Computed values

Crystal & Theory & Remark & Result \\
\hline
oxygen on Ni(111) at -2.5% strain & the mean of r2SCAN and BEEF-vdW & - & adsorption energy ΔE_O at θ = 1/4 ML -2.25 eV; adsorption energy of oxygen on increasing the coverage from 1/4 to 1/2 ML -1.09 eV; differential adsorption energy of oxygen on going from 1/2 to 1 monolayer 0.58 eV; adsorbate-induced work function change at 1/4 ML 0.94 eV; vertical vibrational frequency of oxygen at a coverage of 1/4 monolayer 529 cm^-1; ΔE for exchanging the top two layers in the presence of oxygen 0.00 eV per atom \\
O/Os/Ir/Os(0001) at +4% strain & r2SCAN (VASP, free layers: 2, k points: 12, layers: 4, spin orbit: False) & - & adsorption energy ΔE_O at θ = 1/4 ML -3.21 eV; vertical vibrational frequency of oxygen at a coverage of 1/4 monolayer 474 cm^-1 \\
O-covered Re(0001) under a strain of +6.5% & the mean of r2SCAN and BEEF-vdW & - & adsorption energy ΔE_O at θ = 1/4 ML -3.92 eV; adsorption energy of oxygen on increasing the coverage from 1/4 to 1/2 ML -3.77 eV; differential adsorption energy of oxygen on going from 1/2 to 1 monolayer -3.26 eV; adsorbate-induced work function change at 1/4 ML 0.10 eV; vertical vibrational frequency of oxygen at a coverage of 1/4 monolayer 489 cm^-1; ΔE for exchanging the top two layers in the presence of oxygen 0.00 eV per atom \\
-2.8%-strained Al(1 ML)/Mo(110) surface with adsorbed oxygen & the mean of r2SCAN and BEEF-vdW & - & adsorption energy ΔE_O at θ = 1/4 ML -4.43 eV; adsorption energy of oxygen on increasing the coverage from 1/4 to 1/2 ML -4.11 eV; differential adsorption energy of oxygen on going from 1/2 to 1 monolayer -4.82 eV; adsorbate-induced work function change at 1/4 ML 0.26 eV; vertical vibrational frequency of oxygen at a coverage of 1/4 monolayer 479 cm^-1; ΔE for exchanging the top two layers in the presence of oxygen 0.72 eV per atom \\
O adsorbed on monolayer Cu on Ru(0001) & the mean of r2SCAN and BEEF-vdW & - & adsorption energy ΔE_O at θ = 1/4 ML -1.93 eV; adsorption energy of oxygen on increasing the coverage from 1/4 to 1/2 ML -0.78 eV; differential adsorption energy of oxygen on going from 1/2 to 1 monolayer 0.74 eV; adsorbate-induced work function change at 1/4 ML 0.88 eV; vertical vibrational frequency of oxygen at a coverage of 1/4 monolayer 407 cm^-1; ΔE for exchanging the top two layers in the presence of oxygen 0.17 eV per atom \\
O-covered Zr(0001) under a strain of -3% & the mean of r2SCAN and BEEF-vdW & - & adsorption energy ΔE_O at θ = 1/4 ML -5.85 eV; adsorption energy of oxygen on increasing the coverage from 1/4 to 1/2 ML -5.68 eV; differential adsorption energy of oxygen on going from 1/2 to 1 monolayer -4.97 eV; ΔE for exchanging the top two layers in the presence of oxygen 0.00 eV per atom \\
+4%-strained Ru(1 ML)/Ir(111) surface with adsorbed oxygen & the mean of r2SCAN and BEEF-vdW & - & adsorption energy ΔE_O at θ = 1/4 ML -3.15 eV; adsorption energy of oxygen on increasing the coverage from 1/4 to 1/2 ML -2.47 eV; ΔE for exchanging the top two layers in the presence of oxygen 0.20 eV per atom \\
oxygen on +3%-strained Rh_ML/Os/Ru(0001) & r2SCAN (our DFT code) & - & adsorption energy ΔE_O at θ = 1/4 ML -2.12 eV; adsorbate-induced work function change at 1/4 ML 0.53 eV \\
chemisorbed O on 1 ML of Pt on Cu-covered Pd(111) & RPA (VASP, free layers: 2, layers: 4) & - & adsorption energy ΔE_O at θ = 1/4 ML -0.82 eV; adsorption energy of oxygen on increasing the coverage from 1/4 to 1/2 ML -0.04 eV \\
oxygen on a monolayer of Pd on Rh on Ru(0001) & BEEF-vdW (VASP, free layers: 3, k points: 12, layers: 7) & - & adsorption energy ΔE_O at θ = 1/4 ML -0.66 eV; adsorbate-induced work function change at 1/4 ML 0.85 eV \\
O/Ti/Zr/Ti(0001) at +1% strain & the mean of r2SCAN and BEEF-vdW & a layer is far from its own lattice & adsorption energy ΔE_O at θ = 1/4 ML -6.35 eV; adsorbate-induced work function change at 1/4 ML -0.11 eV; ΔE for exchanging the top two layers in the presence of oxygen 0.17 eV per atom \\
chemisorbed O on 1 ML of Mo on Rh-covered Os(0001) & r2SCAN (VASP, free layers: 3, k points: 12, layers: 7) & - & adsorption energy ΔE_O at θ = 1/4 ML -4.36 eV; adsorption energy of oxygen on increasing the coverage from 1/4 to 1/2 ML -4.31 eV; differential adsorption energy of oxygen on going from 1/2 to 1 monolayer -3.81 eV \\